Simulation summary

* Sc2Mo (P21/m), no spin: r2SCAN formation energy from the elements 0.20 eV atom⁻¹
* Ba3Sn2O7 (I4/mmm): r2SCAN formation energy from the elements -2.55 eV atom⁻¹
* Mn3N (P6_322): r2SCAN+rVV10 formation energy from the elements -0.37 eV atom⁻¹; vs experiment: Mn3N (phase not stated): formation enthalpy = -31.2 kcal/mol (298 K)
* η-trimanganese dinitride: r2SCAN+U formation energy from the elements -0.35 eV atom⁻¹; vs experiment: formation enthalpy = -204.2 kJ/mol (tetragonal)
* CsCuHfSe3 (Cmcm): r2SCAN+rVV10 formation energy from the elements -1.32 eV atom⁻¹
* Nb3Te4S2 (C2/m): vdW-DF3-opt2 formation energy from the elements -0.68 eV atom⁻¹
* La3Sb2Te (Immm): r2SCAN+rVV10 formation energy from the elements -1.67 eV atom⁻¹
* Ti3VC2Sb2 (P3m1): r2SCAN formation energy from the elements -0.68 eV atom⁻¹
* Bi12FeTa3O28 (P1): r2SCAN formation energy from the elements -1.73 eV atom⁻¹
* YZn3P3 (Cmcm): r2SCAN formation energy from the elements -0.75 eV atom⁻¹
* MgSc6S8 (P-1): r2SCAN formation energy from the elements -2.10 eV atom⁻¹
* Ta3GaC2 (P6_3/mmc): r2SCAN formation energy from the elements -0.64 eV atom⁻¹